DFT results

amorphous TiO2 with 4.1 OH per nm², tricarbonyl(trimethylenemethane)ruthenium adsorbed on a full inhibitor layer of trimethoxy(propyl)silane (bound by Si(nPr)(OMe)3 + H* → SiC5H13O2* + CH4O; 2.0 per nm²), 1.46 nm² cell by rev-vdW-DF2//r²SCAN+rVV10 (remark: not checked against measurements; one patch of a glass that a learned potential made) → molecular ΔE<sub>ads</sub> (negative for binding) -0.59 eV
α-aluminium oxide, fluorine at the oxygen position complexed with gallium at the aluminum position, in the q = +1 charge state by r2SCAN (remark: such values missed their lab check) → O 1s BE shift vs. defect-free bulk in the initial-state approximation (single atom 3.2 Å from the defect centre, higher-valued of 2 environments at this distance) 0.56 eV, mean initial-state O 1s binding energy shift of 2 atoms at 3.6 Å from the defect centre, relative to the pristine crystal 0.41 eV, initial-state ΔBE(O 1s) vs. defect-free crystal (single atom at r = 3.7 Å from defect center) 0.43 eV